Nb₈Ru(101) surface [#139], t_film = 9.2 Å by GAM → vacuum work function 3.58 eV